DFT results

PdTiGe(10-10) surface (P-62m, hexagonal), 9.5 Å thick layer
functional: PBE
workfunction: 4.2 eV

NiCuAl2 (P4/mmm), (110) surface, 4.1 Å film
functional: PBE
workfunction: 4.7 eV

AlGaTaSc, (110) film, thickness ≈ 7 Å, indices referred to the ordered cell, In substituted for the outermost Al
functional: LDA
workfunction: 4.4 eV

NbTaN2(100) surface (Imm2, orthorhombic), 7.3 Å thick layer
functional: rev-vdW-DF2
workfunction: 4.5 eV

HfZrNbN3 (Imm2), (010) surface, 9.0 Å film
functional: r2SCAN
workfunction: 2.5 eV

elemental sodium(0001) surface (P6_3/mmc, hexagonal), 15.5 Å thick layer
functional: PBEsol+D3(BJ)
workfunction: 3.0 eV
experimental value: Na (phase not stated): work function = 2.75 eV (polycrystal or average over low-index faces)

GeNiSi(110) surface (F-43m, cubic), 9.9 Å thick layer
functional: PBE
workfunction: 4.7 eV

niobium monoarsenide(110) surface (I4_1md, tetragonal), 7.3 Å thick layer
functional: PBE
workfunction: 4.0 eV

GaMn2Si(100) surface (Pmn2_1, orthorhombic), 3.8 Å thick layer
functional: LDA
workfunction: 4.6 eV

Cu (Fm-3m), (001) surface, 9.1 Å film
functional: r2SCAN
workfunction: 4.5 eV
experimental value: work function = 4.59 eV (fcc, single crystal, (001) face)

titanium mononitride(110) surface, 5.9 Å thick layer
functional: PBE
workfunction: 3.2 eV
experimental value: TiN (Fm-3m): work function = 3.74 eV

IrPt, (010) film, about 8 Å thick, with Co for the outermost Ir
functional: r2SCAN
workfunction: 5.0 eV